DFT results

* Cu substituting for Al at the non-ground-state (metastable) Σ5 (310)[001] symmetric tilt boundary in θ-CuAl₂, 0.91 nm² per antisite atom: r²SCAN (remark: not checked against measurements) segregation energy at the free surface minus that at the interface per antisite atom (both negative if bound), for the most stable site on either fracture surface 0.34 eV, change in the work of separation per unit area, antisite atom at its most stable site on either fracture surface 0.06 J m⁻², E_seg^FS, antisite from bulk CuAl₂ to its most stable site on either fracture surface (negative = binding) -0.41 eV
* Co substituting for Si at the coincidence interface of B20 CoSi(001) with Ru(0001), interfacial area of 0.96 nm² per antisite, 5:15 surface-cell matching, rotated 11.6°, strains of 2.5% and -1.4% applied to Ru: RPBE (remark: the same calculation in r2SCAN missed its lab check; an idealized interface, with no sites tried inside the Ru; the interface was relaxed in a higher electronic state; the host has moments that may be an artifact; the conductor would break within itself first) Rice–Wang ΔW_sep per antisite atom, antisite on the CoSi fracture surface (negative = embrittling) 0.11 eV
* Si on a Co site at the Σ5 (310)[001] symmetric tilt grain boundary of CaF2-type CoSi₂, 0.89 nm² per antisite atom: r²SCAN (remark: not checked against measurements; the host has moments that may be an artifact; the fracture surfaces are metastable) antisite-induced change in the ideal work of separation, per antisite atom, in the Rice-Wang model (negative if cohesion is weakened), without migration of the antisite atom to another surface site -0.62 eV, change in the work of separation per area (antisite atom left where the cleavage finds it) -0.11 J/m², free-surface segregation energy from a substitutional site in bulk CoSi2 (negative if bound) (antisite atom left where the cleavage finds it) -1.87 eV
* Si substituting for Mo at the coincidence interface of tetragonal MoSi2(110) with two sheets of graphene, Γ_antisite = 1/(0.71 nm²), surface cells 4:13, twist θ = 13.9°, graphene strain ε = 2.1% and 1.8%: r²SCAN+rVV10 (remark: the same calculation in r2SCAN missed its lab check; an idealized interface, with no sites tried inside the graphene) Rice–Wang ΔW_sep per antisite atom, antisite on the MoSi₂ fracture surface (negative = embrittling) -0.19 eV, change in the work of separation per unit area for an antisite atom on the MoSi₂ fracture surface -0.04 J m⁻²
* Al substituting for Cu at the metastable form of the coincidence interface of Al-terminated θ-CuAl2(001) with Ta-terminated WC-type TaN(0001), one antisite atom per 1.08 nm², matched at 3:15 surface cells, rotated by 15°, TaN strained by 0.1% and -3.7%: r²SCAN (remark: this method missed its lab check; an idealized interface, with no sites tried inside the TaN; the clean interface may be only metastable; the fracture surfaces are metastable; a lower, rearranged form on a fracture surface isn't counted; the host has moments that may be an artifact; the conductor would break within itself first) Rice–Wang ΔW_sep per antisite atom, antisite on the CuAl₂ fracture surface (negative = embrittling) 0.54 eV, change in the work of separation per unit area for an antisite atom on the CuAl₂ fracture surface 0.08 J m⁻²
* Ti substituting for Si at the (011) twin boundary in C54 TiSi2, one antisite atom per 1.13 nm², with a the shortest axis and c the longest: RPBE (remark: not checked against measurements; the fracture surfaces are metastable) segregation energy at the free surface minus that at the interface per antisite atom (both negative if bound), for the most stable site on either fracture surface -0.77 eV
* Co substituting for Al at the coincidence interface of CoAl(110) with Si-terminated 3C-SiC(111), one antisite atom per 0.90 nm², matched at 8:11 surface cells, rotated by 12.4°, SiC strained by 3.1% and -3.3%: RPBE (remark: the same calculation in r2SCAN missed its lab check; an idealized interface, with no sites tried inside the SiC; the host has moments that may be an artifact; the interface was relaxed in a higher electronic state; includes a transfer of charge that parted faces wouldn't have) Rice–Wang ΔW_sep per antisite atom, antisite on the SiC fracture surface (negative = embrittling) 1.91 eV
* Al substituting for Ni at the coincidence interface of NiAl(110) with O-terminated α-quartz SiO2(0001), one antisite atom per 1.74 nm², matched at 15:8 surface cells, rotated by 30°, SiO2 strained by 2.9% and 0.8%: RPBE (remark: the same calculation in r2SCAN missed its lab check; an idealized interface, with no sites tried inside the SiO2; the partner has distorted; the conductor would break within itself first; the fracture surfaces are metastable; the bare oxygen-rich face may have a lower form) Rice–Wang ΔW_sep per antisite atom, antisite on the NiAl fracture surface (negative = embrittling) -0.28 eV